Relaxed structures from a DFT study of interstitial Ni at the P core of the perfect 60° dislocation in GaP (F-43m)

They can include metastable forms and reference structures, such as a clean host or a free molecule. Learned potentials proposed many of the starting structures, and made any amorphous part.

The defect in the dipole's cell (Ga288NiP288, charge +1, net moment 1 μB), relaxed in r2SCAN:
577
Lattice="18.2202 -18.9769 -0.8794 21.7806 18.9769 0.4988 0 0 15.4207" pbc="T T T"
P 23.851 -0.412 -0.222
P 22.121 -3.562 0.006
Ga 17.625 -2.763 -0.008
Ga 24.337 -2.755 0.009
P 20.066 -6.719 0.148
Ga 22.284 -5.93 0.129
P 15.471 -3.6 0.077
P 10.684 -0.714 0.054
P 19.849 -16.206 0.189
Ga 15.503 -15.415 0.244
Ga 22.134 -15.407 0.188
P 22.295 -13.035 0.218
Ga 24.566 -12.273 0.237
Ga 17.864 -12.246 0.244
P 17.905 -9.884 0.247
P 24.619 -9.878 0.216
Ga 20.12 -9.085 0.205
P 26.878 -6.648 0.194
Ga 15.636 -5.952 0.207
P 29.164 -3.292 0.178
P 15.65 -13.055 0.302
Ga 26.873 -9.071 0.257
Ga 29.13 -5.756 0.257
Ga 13.524 -9.121 0.361
P 13.468 -6.789 0.365
Ga 11.172 -3.031 0.368
P 11.327 -9.894 0.482
Ga 31.619 -2.631 0.47
Ga 9.093 -6.164 0.579
P 38.887 -0.416 0.634
P 6.87 -6.796 0.687
P 9.068 -3.875 0.697
P 32.246 -0.309 0.704
Ga 34.559 0.428 0.665
Ga 4.957 -2.756 0.831
P 35.061 2.762 0.803
Ga 33.119 6.769 0.922
P 5.444 -0.422 1.004
Ga 7.73 0.33 1.026
Ga 1.165 0.427 1.009
Ga 30.906 3.814 0.963
P 30.894 6.109 1.02
P 8.464 2.63 1.101
P 28.748 3.007 1.117
Ga 28.66 9.868 1.119
P 10.876 5.776 1.221
Ga 26.495 6.803 1.195
P 13.13 9.087 1.237
P 26.455 9.127 1.213
Ga 10.905 3.325 1.25
P 24.335 5.95 1.307
Ga 13.126 6.664 1.29
P 19.871 9.082 1.331
Ga 15.387 9.881 1.306
Ga 22.087 9.886 1.305
P 22.138 12.248 1.333
P 15.447 12.273 1.311
Ga 24.352 13.064 1.292
P 15.628 2.735 1.421
Ga 17.846 3.55 1.445
Ga 24.464 3.601 1.366
P 17.695 5.919 1.363
Ga 19.913 6.716 1.358
Ga 17.719 13.038 1.352
P 17.912 15.407 1.411
P 24.514 15.422 1.368
Ga 20.197 16.217 1.418
P 13.857 -0.496 1.528
P 22.315 2.754 1.455
Ga 16.028 0.38 1.599
P 20.53 -0.419 1.683
P 27.16 -0.337 1.704
Ga 22.699 0.408 1.666
P 18.76 -3.569 1.94
Ga 20.948 -2.766 1.905
P 25.573 -3.51 1.98
Ga 14.354 -2.807 1.984
Ga 27.827 -2.653 2.033
Ga 29.071 0.872 1.961
Ga 18.783 -15.402 2.125
Ga 21.19 -12.242 2.146
P 21.241 -9.87 2.135
Ga 23.481 -9.087 2.134
P 16.745 -6.738 2.134
P 23.446 -6.705 2.072
Ga 18.937 -5.93 2.068
Ga 25.683 -5.894 2.097
P 16.539 -16.228 2.159
P 18.95 -13.038 2.165
Ga 14.597 -12.239 2.243
P 27.995 -9.913 2.203
Ga 16.809 -9.092 2.179
P 30.263 -6.613 2.214
Ni 10.734 -1.021 2.199
P 14.613 -9.898 2.273
Ga 12.367 -6.047 2.312
P 12.257 -3.711 2.309
Ga 10.223 -9.161 2.432
Ga 32.553 -5.882 2.353
P 32.711 -3.494 2.404
P 10.194 -6.852 2.49
Ga 35.059 -2.749 2.465
Ga 5.825 -5.988 2.638
P 35.57 -0.413 2.581
Ga 37.857 0.407 2.571
P 5.895 -3.652 2.733
Ga 8.098 -3.008 2.662
Ga 31.362 0.695 2.674
Ga 34.1 3.646 2.75
P 34.174 5.974 2.829
P 8.666 -0.736 2.892
P 2.2 -0.396 2.931
P 31.898 2.967 2.861
Ga 4.488 0.419 2.966
P 5.005 2.755 2.993
Ga 7.353 3.482 3.028
Ga 29.802 6.836 2.971
P 29.77 9.145 3.027
Ga 27.65 3.764 3.066
P 7.462 5.876 3.052
P 27.607 6.074 3.107
Ga 9.745 6.633 3.127
Ga 12.006 9.929 3.145
P 12.192 2.636 3.22
P 14.309 5.902 3.239
Ga 23.228 6.738 3.239
P 16.519 9.088 3.242
P 23.179 9.091 3.226
Ga 25.371 9.905 3.157
P 25.398 12.244 3.204
P 25.572 2.806 3.299
Ga 14.429 3.519 3.312
P 21.037 5.924 3.29
Ga 16.549 6.708 3.278
Ga 18.759 9.874 3.259
P 18.821 12.244 3.276
Ga 21.061 13.046 3.272
P 21.254 15.409 3.336
Ga 23.499 16.242 3.317
Ga 12.716 0.297 3.41
P 19.004 2.753 3.396
Ga 21.192 3.564 3.369
P 17.198 -0.421 3.575
P 23.851 -0.412 3.634
Ga 19.375 0.4 3.571
Ga 25.982 0.482 3.586
Ga 17.624 -2.763 3.846
P 15.471 -3.603 3.928
P 22.121 -3.561 3.862
Ga 24.337 -2.755 3.865
P 19.851 -16.206 4.045
Ga 22.137 -15.407 4.044
P 20.066 -6.718 4.003
P 26.878 -6.647 4.049
Ga 22.284 -5.93 3.984
P 29.164 -3.292 4.033
Ga 15.503 -15.414 4.099
P 22.296 -13.035 4.073
Ga 24.568 -12.274 4.093
Ga 17.864 -12.246 4.099
P 17.904 -9.884 4.102
P 24.62 -9.878 4.071
Ga 20.12 -9.085 4.06
Ga 26.873 -9.071 4.112
Ga 15.637 -5.954 4.061
Ga 29.13 -5.755 4.112
P 15.65 -13.055 4.157
Ga 13.525 -9.123 4.215
P 13.471 -6.792 4.22
P 11.327 -9.894 4.336
Ga 11.173 -2.933 4.269
Ga 31.619 -2.631 4.325
P 10.73 -0.587 4.3
Ga 9.1 -6.125 4.445
P 6.879 -6.78 4.544
P 38.89 -0.416 4.489
Ga 34.558 0.429 4.52
P 9.078 -3.827 4.563
P 32.246 -0.309 4.559
Ga 4.978 -2.748 4.692
P 35.061 2.762 4.658
Ga 30.905 3.814 4.818
Ga 33.119 6.77 4.777
P 5.56 -0.433 4.868
Ga 7.936 0.3 4.886
Ga 1.169 0.426 4.864
P 30.894 6.11 4.876
P 8.503 2.638 4.954
P 28.748 3.008 4.972
Ga 28.666 9.881 4.977
Ga 10.921 3.343 5.102
P 10.882 5.787 5.075
Ga 13.13 6.67 5.145
Ga 26.498 6.809 5.052
P 13.132 9.092 5.093
P 26.46 9.134 5.069
Ga 24.357 13.067 5.15
Ga 24.465 3.603 5.222
P 17.698 5.923 5.219
P 24.337 5.953 5.163
Ga 19.915 6.719 5.214
P 19.873 9.085 5.187
Ga 15.388 9.883 5.162
Ga 22.088 9.888 5.161
P 15.449 12.274 5.166
P 22.142 12.25 5.189
Ga 17.72 13.04 5.207
P 24.53 15.425 5.226
P 15.634 2.739 5.278
P 22.316 2.755 5.311
Ga 17.848 3.555 5.301
P 17.914 15.408 5.267
Ga 20.199 16.218 5.274
P 13.912 -0.497 5.405
P 20.528 -0.417 5.54
Ga 16.056 0.388 5.473
Ga 22.698 0.409 5.521
P 27.16 -0.337 5.559
P 18.758 -3.568 5.795
P 25.572 -3.51 5.835
Ga 14.363 -2.811 5.842
Ga 20.947 -2.765 5.76
Ga 29.071 0.873 5.815
P 23.446 -6.704 5.927
Ga 18.936 -5.929 5.923
Ga 27.827 -2.653 5.889
P 16.539 -16.228 6.014
Ga 18.784 -15.401 5.979
P 18.95 -13.037 6.02
Ga 21.19 -12.241 6
P 21.241 -9.87 5.99
Ga 16.808 -9.091 6.034
Ga 23.481 -9.086 5.988
P 16.745 -6.737 5.989
Ga 25.683 -5.894 5.952
Ga 14.597 -12.238 6.098
P 14.613 -9.898 6.128
P 27.995 -9.912 6.058
P 30.263 -6.612 6.07
Ga 12.37 -6.036 6.162
Ga 32.553 -5.881 6.209
P 12.268 -3.711 6.158
Ga 10.224 -9.156 6.285
P 10.198 -6.848 6.343
P 32.711 -3.494 6.259
Ga 35.058 -2.749 6.319
P 35.57 -0.413 6.436
Ga 37.857 0.407 6.424
Ga 5.836 -5.97 6.498
Ga 8.127 -2.971 6.541
Ga 31.361 0.695 6.529
P 5.92 -3.631 6.598
Ga 34.1 3.647 6.605
P 31.898 2.967 6.716
P 34.174 5.975 6.684
P 2.22 -0.397 6.776
Ga 4.519 0.41 6.795
P 5.013 2.751 6.843
Ga 29.803 6.838 6.826
P 8.751 -0.705 6.874
Ga 7.362 3.474 6.88
Ga 27.65 3.765 6.921
P 7.465 5.872 6.904
P 29.771 9.147 6.882
P 27.608 6.075 6.962
Ga 9.747 6.634 6.981
Ga 12.006 9.93 7
Ga 25.376 9.912 7.013
P 12.177 2.622 7.066
P 14.305 5.894 7.094
P 21.039 5.927 7.146
Ga 16.545 6.704 7.134
Ga 23.23 6.741 7.095
P 16.518 9.085 7.097
P 23.183 9.095 7.081
Ga 18.759 9.873 7.115
P 18.821 12.243 7.131
P 25.407 12.253 7.061
Ga 21.062 13.046 7.127
Ga 12.632 0.259 7.207
P 25.572 2.807 7.155
Ga 14.417 3.506 7.164
Ga 21.193 3.567 7.225
P 21.258 15.409 7.19
Ga 23.505 16.242 7.169
P 19.006 2.755 7.253
P 17.21 -0.42 7.443
Ga 19.382 0.403 7.435
Ga 25.982 0.483 7.441
P 23.851 -0.411 7.489
P 22.12 -3.561 7.716
Ga 17.626 -2.763 7.704
Ga 24.337 -2.754 7.72
Ga 22.284 -5.93 7.839
P 15.474 -3.602 7.789
P 19.853 -16.206 7.896
Ga 22.14 -15.409 7.894
P 22.297 -13.037 7.925
Ga 24.569 -12.276 7.944
P 24.62 -9.879 7.925
Ga 20.12 -9.084 7.915
P 20.065 -6.717 7.858
P 26.877 -6.647 7.904
Ga 15.637 -5.952 7.918
P 29.164 -3.292 7.888
Ga 15.502 -15.414 7.953
P 15.65 -13.055 8.012
Ga 17.864 -12.244 7.954
P 17.904 -9.882 7.957
Ga 26.873 -9.071 7.967
Ga 29.13 -5.755 7.967
P 10.662 -0.662 7.974
Ga 13.524 -9.119 8.069
P 13.47 -6.789 8.073
Ga 11.181 -2.929 8.102
P 11.327 -9.892 8.19
Ga 31.619 -2.631 8.18
Ga 9.101 -6.134 8.299
P 38.895 -0.416 8.339
P 6.879 -6.784 8.4
P 9.093 -3.844 8.42
P 32.245 -0.309 8.414
Ga 34.557 0.429 8.373
P 35.061 2.762 8.512
Ga 4.973 -2.747 8.552
Ga 33.119 6.771 8.631
P 5.519 -0.427 8.741
Ga 1.177 0.425 8.708
Ga 30.906 3.814 8.673
P 30.895 6.11 8.73
Ga 7.858 0.316 8.771
P 8.488 2.639 8.82
P 28.748 3.007 8.827
Ga 28.665 9.879 8.832
P 10.879 5.781 8.928
Ga 26.497 6.808 8.907
P 13.131 9.089 8.947
P 26.459 9.133 8.925
Ga 10.909 3.33 8.951
P 24.337 5.953 9.018
Ga 13.126 6.666 8.998
P 19.872 9.083 9.042
Ga 15.387 9.881 9.016
Ga 22.088 9.888 9.016
P 22.142 12.25 9.045
P 15.448 12.273 9.021
Ga 24.357 13.067 9.005
P 15.625 2.735 9.131
Ga 24.465 3.603 9.077
P 17.695 5.92 9.074
Ga 19.913 6.717 9.069
Ga 17.719 13.039 9.062
P 17.914 15.408 9.121
P 24.528 15.425 9.083
Ga 20.2 16.218 9.126
P 13.865 -0.504 9.231
P 22.316 2.755 9.166
Ga 17.842 3.55 9.156
Ga 16.018 0.38 9.316
P 20.534 -0.418 9.398
P 27.161 -0.337 9.414
Ga 22.701 0.409 9.379
Ga 20.948 -2.766 9.616
P 18.76 -3.569 9.652
P 25.572 -3.51 9.69
Ga 14.348 -2.806 9.696
Ga 27.827 -2.653 9.744
Ga 29.072 0.873 9.672
Ga 18.784 -15.401 9.831
P 21.241 -9.87 9.844
Ga 23.481 -9.086 9.842
P 16.745 -6.736 9.846
P 23.446 -6.704 9.782
Ga 18.936 -5.929 9.779
Ga 25.683 -5.894 9.808
P 16.539 -16.228 9.867
P 18.95 -13.037 9.873
Ga 21.19 -12.241 9.853
P 27.995 -9.913 9.913
Ga 16.808 -9.09 9.89
P 30.263 -6.613 9.925
Ga 14.597 -12.239 9.953
P 14.613 -9.898 9.982
Ga 12.369 -6.035 10.016
P 12.258 -3.715 10.002
Ga 10.225 -9.16 10.14
Ga 32.553 -5.882 10.063
P 32.71 -3.494 10.114
P 10.199 -6.854 10.198
Ga 35.058 -2.749 10.173
P 35.57 -0.413 10.288
Ga 37.856 0.407 10.273
Ga 5.838 -5.97 10.351
Ga 8.135 -2.971 10.386
Ga 31.362 0.695 10.384
P 5.926 -3.63 10.452
Ga 34.101 3.646 10.459
P 34.175 5.974 10.538
P 2.198 -0.395 10.636
P 31.899 2.967 10.57
P 8.76 -0.705 10.719
Ga 4.484 0.419 10.657
P 5.005 2.756 10.701
Ga 7.353 3.484 10.738
Ga 29.803 6.837 10.681
P 29.771 9.145 10.737
Ga 27.651 3.764 10.776
P 7.462 5.878 10.761
P 27.608 6.074 10.817
Ga 9.746 6.633 10.834
P 12.171 2.62 10.917
P 14.303 5.893 10.948
Ga 23.229 6.741 10.949
P 23.182 9.095 10.936
Ga 12.006 9.929 10.854
Ga 25.375 9.912 10.868
P 25.408 12.253 10.916
Ga 12.615 0.257 11.043
P 25.572 2.806 11.01
Ga 14.411 3.505 11.017
P 21.038 5.926 11
Ga 16.543 6.702 10.988
P 16.517 9.084 10.952
Ga 18.757 9.872 10.969
P 18.82 12.242 10.986
Ga 21.06 13.045 10.981
P 21.253 15.409 11.044
Ga 23.498 16.242 11.023
P 19.003 2.753 11.106
Ga 21.191 3.565 11.079
P 17.197 -0.422 11.285
P 23.853 -0.412 11.345
Ga 19.373 0.401 11.284
Ga 25.983 0.482 11.297
P 15.469 -3.599 11.642
P 22.121 -3.562 11.572
Ga 17.622 -2.763 11.557
Ga 24.338 -2.755 11.576
Ga 22.132 -15.402 11.748
P 20.066 -6.719 11.714
Ga 22.284 -5.931 11.694
P 29.164 -3.292 11.743
P 19.847 -16.205 11.752
Ga 15.503 -15.414 11.808
P 22.294 -13.032 11.781
Ga 24.566 -12.271 11.8
Ga 17.864 -12.246 11.809
P 17.904 -9.884 11.813
P 24.619 -9.876 11.781
Ga 20.12 -9.086 11.77
Ga 26.873 -9.071 11.822
P 26.878 -6.648 11.759
Ga 15.635 -5.95 11.773
Ga 29.13 -5.756 11.822
P 10.66 -0.663 11.841
P 15.65 -13.055 11.867
Ga 13.525 -9.123 11.924
P 13.471 -6.793 11.924
Ga 11.181 -2.932 11.944
P 11.328 -9.898 12.044
Ga 31.62 -2.631 12.035
Ga 9.1 -6.138 12.151
P 38.88 -0.416 12.194
Ga 34.56 0.429 12.229
P 6.878 -6.786 12.254
P 9.093 -3.846 12.271
P 32.248 -0.309 12.269
Ga 4.966 -2.749 12.399
P 35.062 2.762 12.368
Ga 30.906 3.813 12.528
Ga 33.12 6.767 12.486
P 5.498 -0.426 12.59
Ga 7.834 0.313 12.596
Ga 1.153 0.429 12.562
P 30.895 6.108 12.585
P 8.477 2.635 12.673
P 28.749 3.006 12.682
Ga 28.664 9.877 12.686
Ga 10.899 3.329 12.796
P 10.877 5.779 12.784
Ga 26.497 6.807 12.761
P 13.13 9.088 12.802
P 26.458 9.131 12.779
Ga 24.464 3.602 12.932
P 17.694 5.919 12.929
P 24.336 5.951 12.873
Ga 13.124 6.664 12.852
Ga 19.913 6.717 12.923
P 19.871 9.082 12.897
Ga 15.386 9.88 12.871
Ga 22.087 9.887 12.871
P 22.14 12.249 12.899
P 15.447 12.272 12.876
Ga 17.718 13.038 12.916
Ga 24.354 13.066 12.858
P 24.522 15.423 12.935
P 15.625 2.735 12.984
P 22.315 2.754 13.02
Ga 17.842 3.55 13.01
P 17.91 15.407 12.975
Ga 20.194 16.217 12.98
P 13.871 -0.502 13.076
P 20.528 -0.419 13.249
Ga 16.026 0.38 13.165
Ga 22.698 0.408 13.232
P 27.162 -0.337 13.27
P 18.758 -3.569 13.506
P 25.573 -3.51 13.546
Ga 20.947 -2.766 13.471
Ga 29.073 0.872 13.526
P 23.446 -6.705 13.638
Ga 18.936 -5.93 13.634
Ga 14.359 -2.801 13.555
Ga 27.828 -2.654 13.599
P 16.538 -16.228 13.724
Ga 18.783 -15.402 13.689
P 18.95 -13.038 13.73
Ga 21.189 -12.241 13.711
P 21.241 -9.87 13.7
Ga 16.808 -9.091 13.745
Ga 23.481 -9.086 13.699
P 16.744 -6.736 13.7
Ga 25.683 -5.894 13.663
Ga 14.597 -12.238 13.809
P 14.613 -9.897 13.839
P 27.995 -9.915 13.769
P 30.263 -6.614 13.78
P 12.269 -3.725 13.84
Ga 12.371 -6.051 13.869
Ga 32.553 -5.882 13.919
Ga 10.225 -9.169 13.993
P 10.199 -6.863 14.049
P 32.71 -3.494 13.969
Ga 35.058 -2.749 14.03
P 35.57 -0.414 14.146
Ga 37.857 0.407 14.135
Ga 5.832 -5.977 14.204
Ga 8.121 -2.995 14.231
Ga 31.363 0.695 14.239
P 5.911 -3.636 14.303
Ga 34.101 3.646 14.315
P 31.899 2.967 14.426
P 34.174 5.974 14.395
P 2.176 -0.395 14.484
Ga 4.449 0.427 14.494
Ga 29.802 6.834 14.535
P 8.675 -0.7 14.572
P 4.997 2.758 14.553
Ga 7.347 3.487 14.589
Ga 27.65 3.762 14.631
P 7.459 5.88 14.615
P 29.77 9.142 14.591
P 27.607 6.072 14.672
Ga 9.744 6.629 14.69
Ga 12.005 9.928 14.71
Ga 25.373 9.909 14.722
P 12.172 2.641 14.777
P 14.304 5.897 14.804
Ga 16.545 6.704 14.844
Ga 23.228 6.739 14.804
P 16.517 9.084 14.807
P 23.181 9.093 14.791
Ga 18.757 9.872 14.824
P 18.818 12.242 14.841
P 25.403 12.251 14.77
Ga 21.058 13.044 14.836
Ga 12.696 0.316 14.903
P 25.571 2.805 14.865
Ga 14.424 3.514 14.875
Ga 21.191 3.564 14.934
P 21.037 5.925 14.855
P 21.249 15.408 14.899
Ga 23.492 16.24 14.875
P 19.004 2.753 14.96
P 17.198 -0.422 15.138
Ga 19.375 0.4 15.139
Ga 25.982 0.481 15.151
